Computed values

* Fe3Mn(010) (C2/m), 6.0 Å film: LDA (remark: doubtful) E_surf 3.76 J m⁻²
* Ga2S3 (Imm2), (100) surface, 9.1 Å film: LDA calculated energy band gap 1.87 eV [experimental value: bulk Ga2S3 (Cc): band gap = 3.2 eV]